Calculated properties

Task: estimate the SevenNet-l3i5 (machine-learned potential) result for K2PbZn2S4 (C2/m).
Answer: polycrystalline shear modulus in the Voigt-Reuss-Hill approximation 10.75 GPa, E_VRH 28.20 GPa, Poisson's ratio (Voigt–Reuss–Hill average) 0.312, polycrystalline longitudinal sound velocity 3.205 km/s, aggregate shear-wave velocity VS 1.675 km/s and elastic Debye temperature θD 187.8 K

Task: estimate the PBEsol result for Rb2 Sb2 Si1 (No. 72) ((010) plane strained biaxially by +0.5%).
Answer: strain energy 0.264 meV atom⁻¹ and half-trace of the in-plane stress tensor (compression negative) 0.220 GPa

Task: estimate the rMS-RPBEl result for Cr2Mn3Al (P4/mmm).
Answer: atomic volume 11.2 Å³ per atom

Q: What does PBEsol give for As6 Ga4 In3 Sb1 (No. 8) ((001) plane strained biaxially by +1%)?
A: The strain energy is 1.815 meV atom⁻¹ and the half-trace of the in-plane stress tensor (compression negative) is 1.223 GPa.

Q: What does r2SCAN give for the palladium gallium chloride PdGaCl6 (No. 2)?
A: The atomic volume is 21.5 Å³ per atom.

Q: What does HSEsol give for Ga5Al3TeSe7 (P3m1) (at 6 GPa)?
A: The computed minimum vertical band gap is 1.584 eV.

Q: What does PBEsol give for the V-Fe-Co-Rh compound VFeCoRh (No. 47) (remark: doubtful)?
A: The MAE per atom (> 0 for easy axis) is -0.018 meV atom⁻¹.

Task: estimate the PET-OMAD-S (machine-learned potential) result for the lead zinc tin sulfide Pb3Zn2Sn3S8 (No. 8) (remark: without LO-TO splitting).
Answer: highest phonon wavenumber at q = 0 (without LO–TO splitting) 257 cm⁻¹

When unstrained NbS3 (type II, P21/m) is measured, the band gap is 0.38 eV (Peierls (CDW) gap 2Δ, below the Peierls transition, resistivity).
Q: What does HSE06+D3 give for niobium trisulfide-I (No. 2) (applied [100]–[010] shear of +3%)?
A: The computed minimum vertical band gap is 1.489 eV, the strain energy is 1.933 meV atom⁻¹ and the shearing stress is 1.088 GPa.

Task: estimate the optPBE-vdW result for AgSe2O5 (C2/c) (-3% biaxial strain in the (001) plane).
Answer: strain energy 5.094 meV atom⁻¹ and half-trace of the in-plane stress tensor (compression negative) -1.576 GPa

Task: estimate the PET-OMat-S (machine-learned potential) result for M-fergusonite lutetium niobate (lattice fixed to that of DyNbO4).
Answer: B0 115 GPa

Q: What does HSE06 give for the Ti-Ru-Al compound TiRu5Al4 (No. 123) (at p = 2.5 GPa)?
A: The density of states within about 0.2 eV of the Fermi energy is 0.427 states/eV per atom.

Task: estimate the PBEsol result for the magnesium beryllium selenide MgBe3Se4 (No. 215).
Answer: c44 42.19 GPa, Poisson's ratio (Voigt–Reuss–Hill average) 0.288, polycrystalline longitudinal sound velocity 5.373 km/s, aggregate shear-wave velocity VS 2.932 km/s and elastic Debye temperature θD 364.1 K

Q: What does MS2 give for the strontium yttrium oxide Sr2Y2O5 (No. 123) (remark: doubtful: it includes the strain energy of another functional's geometry)?
A: The formation energy is -3.17 eV atom⁻¹.

Q: What does r2SCAN give for Pt4NiAl2Ru3 (Amm2)?
A: The density of states within about 0.2 eV of the Fermi energy is 0.969 states/eV per atom.

Task: estimate the MACE-MPA-0 (machine-learned potential) result for TaP (I41md) (+3% biaxial strain in the (100) plane).
Answer: strain energy 29.54 meV atom⁻¹ and half-trace of the in-plane stress tensor (compression negative) 9.551 GPa